CaMg5Bi4 [P-3m1, No. 164] / HSE06 with spin–orbit coupling / undoped Seebeck coefficient (a, 300 K) -166 μV/K / undoped Seebeck coefficient (a, 600 K) -148 μV/K / undoped Seebeck coefficient (a, 900 K) -131 μV/K / undoped Seebeck coefficient (c, 300 K) 51 μV/K / undoped Seebeck coefficient (c, 600 K) 59 μV/K / undoped Seebeck coefficient (c, 900 K) 60 μV/K
BiInS [C2/m, No. 12] / r2SCAN with spin–orbit coupling (remark: The undoped crystal's own electrons and holes change the coefficient by 10 μV/K or more up to 10¹⁹ per cm³ at 600 K and up to 10¹⁹ at 900 K, and the second set's often at heavier doping and lower temperature too. Those values hang on the gap, and on giving electrons and holes the same relaxation time. r2SCAN usually makes a gap too narrow. HSE06 gives these bands a gap of 0.41 eV) / undoped Seebeck coefficient (best conducting, 300 K) 123 μV/K / undoped Seebeck coefficient (best conducting, 600 K) 111 μV/K / undoped Seebeck coefficient (best conducting, 900 K) 105 μV/K / undoped Seebeck coefficient (second, 300 K) -278 μV/K / undoped Seebeck coefficient (second, 600 K) -224 μV/K / undoped Seebeck coefficient (second, 900 K) -206 μV/K
HfTi2N4 [Cmcm, No. 63] / r2SCAN with spin–orbit coupling (remark: The undoped crystal's own electrons and holes change the coefficient by 10 μV/K or more up to 10²¹ per cm³ at 300 K, up to 10²¹ at 600 K and up to 10²¹ at 900 K, and the second set's often at heavier doping and lower temperature too. Those values hang on the overlap, and on giving electrons and holes the same relaxation time. r2SCAN can close a real gap. HSE06 gives these bands no gap) / undoped Seebeck coefficient (c, 300 K) 21 μV/K / undoped Seebeck coefficient (c, 600 K) 36 μV/K / undoped Seebeck coefficient (c, 900 K) 44 μV/K
SrInAs [Pnma, No. 62] / r2SCAN with spin–orbit coupling (remark: The undoped crystal's own electrons and holes change the coefficient by 10 μV/K or more up to 10²⁰ per cm³ at 300 K, up to 10²⁰ at 600 K and up to 10²⁰ at 900 K, and the second set's often at heavier doping and lower temperature too. Those values, of which some even have their sign reversed, hang on the overlap, and on giving electrons and holes the same relaxation time. r2SCAN can close a real gap. HSE06 gives these bands no gap) / undoped Seebeck coefficient (300 K) -10 μV/K / undoped Seebeck coefficient (600 K) -7 μV/K / undoped Seebeck coefficient (900 K) -3 μV/K
Sr2Sb2O2S3 [C2/m, No. 12] / HSE06 with spin–orbit coupling / undoped Seebeck coefficient (best conducting, 900 K) -499 μV/K / undoped Seebeck coefficient (second, 900 K) 606 μV/K / undoped Seebeck coefficient (third, 900 K) 561 μV/K
Pd3Bi2S2 [C2/m, No. 12] / HSE06 with spin–orbit coupling / undoped Seebeck coefficient (third, 300 K) -4 μV/K / undoped Seebeck coefficient (third, 600 K) -7 μV/K / undoped Seebeck coefficient (third, 900 K) -7 μV/K
Ag3P11 [Cm] / HSE06 with spin–orbit coupling / undoped Seebeck coefficient (best conducting, 900 K) 277 μV/K / undoped Seebeck coefficient (second, 900 K) -100 μV/K / undoped Seebeck coefficient (third, 900 K) 236 μV/K
bismuth diselenide [C2/m, No. 12] / HSE06 with spin–orbit coupling / undoped Seebeck coefficient (600 K) -16 μV/K / undoped Seebeck coefficient (900 K) 20 μV/K
Mg3Ta6O11 [P-3m1, No. 164] / r2SCAN with spin–orbit coupling (remark: The undoped crystal's own electrons and holes change the coefficient by 10 μV/K or more up to 10¹⁹ per cm³ at 600 K and up to 10²⁰ at 900 K, and the second set's often at heavier doping and lower temperature too. Those values, of which some even have their sign reversed, hang on the gap, and on giving electrons and holes the same relaxation time. r2SCAN usually makes a gap too narrow. HSE06 gives these bands a gap of 1.17 eV) / undoped Seebeck coefficient (a, 300 K) 20 μV/K / undoped Seebeck coefficient (a, 600 K) 11 μV/K / undoped Seebeck coefficient (a, 900 K) -2 μV/K / undoped Seebeck coefficient (c, 300 K) -468 μV/K / undoped Seebeck coefficient (c, 600 K) -360 μV/K / undoped Seebeck coefficient (c, 900 K) -296 μV/K
Re4Si7 [Cm, No. 8] / r2SCAN with spin–orbit coupling (remark: The undoped crystal's own electrons and holes change the coefficient by 10 μV/K or more up to 10¹⁹ per cm³ at 300 K, up to 10²⁰ at 600 K and up to 10²⁰ at 900 K, and the second set's often at heavier doping and lower temperature too. Those values, of which some even have their sign reversed, hang on the overlap, and on giving electrons and holes the same relaxation time. HSE06 gives these bands a gap of 0.25 eV) / undoped Seebeck coefficient (best conducting, 300 K) 83 μV/K / undoped Seebeck coefficient (best conducting, 600 K) 72 μV/K / undoped Seebeck coefficient (best conducting, 900 K) 87 μV/K / undoped Seebeck coefficient (second, 300 K) 92 μV/K / undoped Seebeck coefficient (second, 600 K) 93 μV/K / undoped Seebeck coefficient (second, 900 K) 57 μV/K
Cu2ZnGeTe3S [Cm, No. 8] / r2SCAN with spin–orbit coupling (remark: The undoped crystal's own electrons and holes change the coefficient by 10 μV/K or more up to 10¹⁹ per cm³ at 300 K, up to 10²⁰ at 600 K and up to 10²⁰ at 900 K, and the second set's often at heavier doping and lower temperature too. Those values, of which some even have their sign reversed, hang on the overlap, and on giving electrons and holes the same relaxation time. r2SCAN can close a real gap. HSE06 gives these bands a gap of 0.41 eV) / undoped Seebeck coefficient (third, 300 K) -68 μV/K / undoped Seebeck coefficient (third, 600 K) -89 μV/K / undoped Seebeck coefficient (third, 900 K) 16 μV/K
TlLuTe2 [R-3m, No. 166] / r2SCAN with spin–orbit coupling (remark: The undoped crystal's own electrons and holes change the coefficient by 10 μV/K or more up to 10¹⁸ per cm³ at 900 K, and the second set's often at heavier doping and lower temperature too. Those values hang on the gap, and on giving electrons and holes the same relaxation time. r2SCAN usually makes a gap too narrow. HSE06 gives these bands a gap of 0.79 eV) / undoped Seebeck coefficient (600 K) 156 μV/K / undoped Seebeck coefficient (900 K) 99 μV/K